CaAuCuSi2 (space group #119)
functional: SOGGA11
electronic DOS in a window of about ±0.2 eV centered on the Fermi energy: 0.309 states/eV per atom

CsRbLi2S2 (space group P4mm)
functional: PET-MAD-S 1.6 (machine-learned potential)
shear modulus (VRH average): 14.47 GPa
Young's modulus E in the Hill approximation: 35.68 GPa
C11: 47.38 GPa
C12: 11.61 GPa
C13: 14.71 GPa
C33: 28.03 GPa

Ta8AlGaGe2 (space group #89), under biaxial strain of +1.2% in the (001) plane
functional: PBEsol
remark: without LO-TO splitting
ω_max(Γ): 429 cm⁻¹

ZrTi3Zn4 (space group P4mm)
functional: r2SCAN
theoretical energy band gap: 0.0 eV

PtPdAgGa (space group #35)
functional: r2SCAN
electronic DOS in a window of about ±0.4 eV centered on the Fermi energy: 0.268 states/eV per atom

PdPtNi2GeSi (space group #99)
functional: optPBE-vdW
electronic DOS in a window of about ±0.4 eV centered on the Fermi energy: 0.245 states/eV per atom
enthalpy of mixing ΔH_mix from the P4mm end members Pt2Ni2GeSi and Pd2Ni2GeSi: -9.931 meV/atom

BaFeSO6 (space group #149)
functional: PBEsol+SOC
maximum local spin moment: 1.658 Bohr magnetons
maximum absolute local orbital moment: 0.001 Bohr magnetons

Na2PdClBr3 (space group #38)
functional: vdW-DF3-opt1
cell volume per atom: 26 Å³/atom

Hf2CN4 (space group #164), uniaxial strain ∥ [0001]: +1%
functional: LDA
elastic strain energy: 0.989 meV/atom
stress along the uniaxial loading direction (positive for tension): 2.846 GPa

Mg2H2O3 (space group #164), uniaxial strain ∥ [11-20]: -1%
functional: HSE06+D3
lowest optical-branch frequency at the BZ center (negative for an imaginary mode): 150.1 cm⁻¹

Mn2GaSi (space group #123)
functional: HSE06
remark: doubtful
cell volume per atom: 16 Å³/atom

AuPd2Zn (space group #123)
functional: rMS-RPBEl
cell volume per atom: 15 Å³/atom